Calculated properties

According to HSE06+D3(BJ), a phosphorus atom occupying an oxygen lattice site in HCaOCl (space group P6_3mc) (25% P) (remark: doubtful) has a computed widest gap near the Fermi level of 1.393 eV, a net spin moment of the cell of 0.375 μB and a largest spin moment on one atom of 0.181 μB.